DFT results

At the Tersoff (force field) level, zinc-blende GaN in F-43m (+3% uniaxial strain along [111]) shows a strain energy per atom of 10.04 meV/atom and a longitudinal stress in uniaxial tension (+) or compression (−) of 9.477 GPa. At the PBE+rVV10L level, 1H-AlCaSi (remark: without LO-TO splitting) shows a top zone-centre optical mode of 447 cm⁻¹.